DFT results

At the r2SCAN+rVV10 level, CsKGeSe3 in C2/m shows a calculated band gap of 1.80 eV. At the r2SCAN level, FeRh4Zn2In in P4/mmm shows a calculated band gap of 0.00 eV. At the HSE06 level, Cs2SnS14 in P21/c shows a calculated band gap of 2.43 eV. In experiments on it, the band gap is 2.44 eV. At the HSE06 level, Rb4AuBrCl2 in I4/mmm shows a calculated band gap of 4.22 eV. According to HSE06, LaAg2SbSe4 in Imma has a calculated band gap of 0.63 eV. According to HSE06, MgCoO2 in P21/m has a calculated band gap of 4.02 eV. At the r2SCAN level, YbMgGe in Pnma shows a calculated band gap of 0.00 eV. According to HSE06, CsBaAs in Pnma has a calculated band gap of 1.82 eV. According to HSE06, CsEuI2Cl in P4/mbm has a calculated band gap of 3.19 eV. At the HSE06 level, Ni8PdPt6 in C2/m shows a calculated band gap of 0.00 eV. According to HSE06, CsCrP2OS6 in C2 has a calculated band gap of 1.33 eV. According to r2SCAN, SmCuIn in P-62m (remark: 4f levels left out) has a calculated band gap of 0.00 eV.